Q: What does PBEsol give for an atomically thin sheet of zirconium triselenide (-0.8% equibiaxial in-plane strain)?
A: The electron affinity χ is 5.05 eV.

Q: What does PBE+D3 give for a sheet of ZnGa2S4?
A: The electron affinity χ is 3.84 eV.

Q: What does HSE03 give for a sheet of Sb6STe8 (+1.6% biaxial strain in its plane)?
A: The electron affinity χ is 4.50 eV.

Q: What does PBE give for a sheet of GaTe?
A: The electron affinity χ is 3.87 eV.

Task: estimate the WC result for a sheet of CrSBr.
Answer: electron affinity χ 5.45 eV

Q: What does PBEsol give for an atomically thin sheet of aluminum gallium selenide (AlGa5Se6) (-0.75% equibiaxial in-plane strain) (remark: doubtful)?
A: The electron affinity χ is 3.80 eV.

Task: estimate the HSE06@PBE result for a sheet of Zr2P2ClBr (remark: doubtful).
Answer: electron affinity χ 3.60 eV

Task: estimate the HSE06 result for an atomically thin sheet of indium(II) sulfide.
Answer: electron affinity χ 4.01 eV

Task: estimate the PBE result for an atomically thin sheet of molybdenum(IV) telluride (+1% equibiaxial in-plane strain).
Answer: electron affinity χ 3.91 eV

Task: estimate the PBEsol result for an atomically thin sheet of In2TeSe (+2% equibiaxial in-plane strain).
Answer: electron affinity χ 3.88 eV

Q: What does PW91 give for an atomically thin sheet of PtSnS2Se2 (+2.4% equibiaxial in-plane strain)?
A: The electron affinity χ is 4.72 eV.

Q: What does PBE give for an atomically thin sheet of Ge2SSe (+1.2% equibiaxial in-plane strain)?
A: The electron affinity χ is 3.38 eV.